{"formula": "rhombohedral indium gallium zinc oxide", "sg": "R3m", "case": "zirconium atom occupying an indium lattice site, ordered model, q = +1, n_def = 1×10²⁰ cm⁻³, T = 300 K, BTE-RTA without phonon-carrier scattering", "xc": "PBEsol (partly with r2SCAN force constants) + T-matrix and Boltzmann transport", "remark": "the same calculation in r2SCAN missed its lab check on dopants that give free carriers; the defect's scattering is probably a little low; the change in the bonds probably reaches beyond the atoms calculated; the real, disordered material conducts heat much less well", "phonon mean free path (below which 50% of the heat is carried) [nm]": 180}